PBE+D3(BJ) predicts that In2SbBi (P4mm) (at 6 GPa) has a lattice constant a of 4.797 Å, a lattice constant c of 4.431 Å, a density of 9.127 g/cm³ and a mean distance to the nearest neighbour of 3.026 Å.
PBE predicts that Al2B3N4P (Imm2) has a lattice constant a of 2.908 Å, a lattice constant b of 2.915 Å, a lattice constant c of 21.00 Å, a density of 3.235 g/cm³, a mean distance to the nearest neighbour of 1.760 Å and a shortest distance from B to its first shell of neighbours of 1.683 Å.
PBEsol predicts that MoN$_2$W (#164) (-2% isotropic strain within the (11$\bar{2}$0) plane) has a lattice constant a of 2.799 Å, a lattice constant c of 5.575 Å, a density of 13.27 g/cm³, a mean distance to the nearest neighbour of 2.141 Å, a shortest distance from W to its first shell of neighbours of 2.140 Å and a longest distance from W to its first shell of neighbours of 2.146 Å.
PBE predicts that AgAlO$_2$ (silver aluminum oxide) (#160) (external pressure of 3 GPa) has a lattice constant a of 2.878 Å, a lattice constant c of 18.28 Å, a density of 6.340 g/cm³, a mean distance to the nearest neighbour of 1.985 Å, a shortest distance from Al to its first shell of neighbours of 1.911 Å and a longest distance from Al to its first shell of neighbours of 1.947 Å.